Simulation summary

crystal & symmetry & system & functional & remark & result \\
\hline
KHgC2N2I & Cmcm & neutral I vacancy, 28-atom cell, from the pure elements & LDA & doubtful: it includes the strain energy of another functional's geometry & E$_{f}$ 3.05 eV \\
K2Hg2AsSb & P3m1 & - & PBEsol & - & a 4.672 angstrom; lattice parameter c 10.04 angstrom \\
tetragonal Rh$_{5}$MoV$_{4}$ & P4/mmm, no. 123 & - & LDA & - & DOS within ~0.4 eV of E$_{F}$ 0.985 states/eV per atom \\
Nb2Mn3Ge & P63/mmc & - & MACE-MPA-0 (machine-learned potential) & - & Hill shear modulus 60.97 GPa; Young's modulus E in the Hill approximation 162.6 GPa; elastic stiffness coefficient c$_{11}$ 281.7 GPa; elastic stiffness coefficient c$_{12}$ 150.1 GPa; elastic stiffness coefficient c$_{13}$ 103.9 GPa; elastic stiffness coefficient c$_{33}$ 216.1 GPa \\
tetragonal MoGeSi & P4/nmm, no. 129 & - & optB88-vdW & doubtful: it includes the strain energy of another functional's geometry & ΔH$_{f}$ -0.17 eV atom⁻¹ \\
rutile VO2 & P42/mnm & Ru substituting for V, 12.5% Ru & LDA & - & DOS within ~0.4 eV of E$_{F}$ 0.566 states/eV per atom; spin polarisation of the electronic states near the Fermi level 50.18 %; total magnetic moment per cell 4.619 Bohr magnetons; max. atomic spin moment m$_{s}$ 0.854 Bohr magnetons \\
rhombohedral Al$_{2}$Cu$_{3}$Ni$_{3}$ & R3m, no. 160 & neutral Al-site vacancy (8-fold site), 32-atom cell & r2SCAN & - & mean outward NN displacement Δr around the defect -0.272 angstrom; displacement d$_{max}$ of the most displaced host atom 2.245 angstrom \\
monoclinic Cd$_{3}$MgS$_{3}$Te & Cm, no. 8 & neutral Cd-site vacancy (site 5 of 6), 32-atom cell, from the pure elements & r2SCAN & - & E$_{f}$ 3.70 eV \\
orthorhombic BiSc$_{5}$ & Cmmm, no. 65 & (100) facet, 8.9 Å film & GAM & doubtful: it includes the strain energy of another functional's geometry & specific surface energy 1.23 J/m^2 \\
cubic CuRhV$_{6}$ & Pm$\bar{3}$, no. 200 & neutral Rh-site vacancy, 32-atom cell, from the pure elements & r2SCAN & - & E$_{f}$ 4.64 eV \\
AgPt$_{4}$ & - & (101) thin film, about 10 Å thick ({531} on the underlying cubic axes), with Pd for the outermost Pt & LDA & - & DOS within ~0.2 eV of E$_{F}$ 1.492 states/eV per atom \\
orthorhombic AlGa$_{3}$Sb$_{4}$ & Amm2, no. 38 & neutral Sb-site vacancy (next to 2 Al and 2 Ga), 32-atom cell & PBEsol & - & mean outward NN displacement Δr around the defect -0.558 angstrom; displacement d$_{max}$ of the most displaced host atom 0.731 angstrom \\
tetragonal Rh$_{2}$Mg$_{2}$Sr & I4/mmm, no. 139 & - & PBEsol & - & DOS within ~0.4 eV of E$_{F}$ 0.563 states/eV per atom \\
monoclinic LaCaSrBaTe$_{4}$ & P2/m, no. 10 & - & BEEF-vdW & - & DOS within ~0.4 eV of E$_{F}$ 1.225 states/eV per atom; mixing energy relative to Ba$_{2}$CaLaTe$_{4}$ and Sr$_{2}$CaLaTe$_{4}$ in the P2/m structure 5.353 meV per atom \\
tetragonal In$_{2}$ZnMg$_{3}$ & P4/mmm, no. 123 & - & M06-SX & - & DOS within ~0.4 eV of E$_{F}$ 0.306 states/eV per atom \\
HfZrW4O16 & C2/m & - & r2SCAN+D3(BJ) & doubtful: it includes the strain energy of another functional's geometry & mixing energy relative to ZrW$_{2}$O$_{8}$ and HfW$_{2}$O$_{8}$ in the C2/m structure 0.105 meV per atom \\
monoclinic TlBeBr$_{3}$ & C2/m, no. 12 & (001) facet, 10.8 Å film & r2SCAN+rVV10 & - & specific surface energy 0.14 J/m^2 \\
tetragonal Ti$_{2}$Si & I4/mcm, no. 140 & (100) facet, 6.1 Å film & PET-MAD-S 1.6 (machine-learned potential) & - & specific surface energy 2.87 J/m^2 \\
rhombohedral Ni$_{3}$PtCo$_{2}$ & R$\bar{3}$m, no. 166 & (0001) facet, 18.5 Å film & HSE06 & doubtful: it includes the strain energy of another functional's geometry & specific surface energy 0.82 J/m^2 \\
monoclinic Zn$_{3}$Cd$_{2}$S$_{5}$ & C2, no. 5 & In-on-Zn substitution (site 2 of 2), 1 in 9 & vdW-DF-cx & - & calculated largest spacing between adjacent energy levels near the Fermi level 1.407 eV; calculated electronic gap between occupied and empty levels 0.000 eV \\
orthorhombic Si$_{2}$CN$_{4}$ & Aea2, no. 41 & Mn-on-Si substitution, 25% Mn & PBEsol & doubtful: two programs disagree under PBEsol & max. atomic spin moment m$_{s}$ 2.239 Bohr magnetons \\
trigonal InSb & P3m1, no. 156 & Ir-on-In substitution, 1 in 18 & MACE-MPA-0 (machine-learned potential) & - & substitutional energy 1.00 eV \\
Nb2RuTe4 & C2/m & - & PBEsol & - & bulk modulus B 102 GPa \\
orthorhombic Ni$_{5}$Co & Cmmm, no. 65 & - & r2SCAN & - & DOS within ~0.2 eV of E$_{F}$ 1.031 states/eV per atom; spin polarisation of the electronic states near the Fermi level -72.56 %; max. atomic spin moment m$_{s}$ 1.988 Bohr magnetons \\
monoclinic HfCu$_{2}$S$_{2}$Se & C2/m, no. 12 & (001) facet, 13.3 Å film & HSE06 & - & specific surface energy 0.33 J/m^2 \\
MnPt2Zn8 & Immm & - & PBEsol & not the ground state & calculated band gap 0.00 eV \\
YZnGa2 & P4/mmm & neutral Zn vacancy, 32-atom cell & r2SCAN & - & DOS within ~0.4 eV of E$_{F}$ 0.359 states/eV per atom \\
orthorhombic InAu$_{14}$Pd & Amm2, no. 38 & neutral Au-site vacancy (site 4 of 7), 32-atom cell, from the pure elements & HSE06 & doubtful: it includes the strain energy of another functional's geometry & E$_{f}$ 0.47 eV \\
Zr3N2 & R3m & (11-20) surface, 4.8 Å film & r2SCAN+SOC & - & work function 3.24 eV \\
tetragonal Ni$_{4}$PdSc$_{5}$ & P4/mmm, no. 123 & (110) facet, 8.9 Å film & r2SCAN+rVV10 & doubtful: it includes the strain energy of another functional's geometry & specific surface energy 1.56 J/m^2 \\
PdRuO$_{4}$ & - & (010) thin film, about 10 Å thick ({110} on the underlying tetragonal axes), with S for the outermost O & PBEsol & - & work function 5.82 eV \\
rhombohedral NbPo$_{2}$H & R3m, no. 160 & 2D form, 1 layer & HSE06+D3 & - & calculated band gap 1.53 eV \\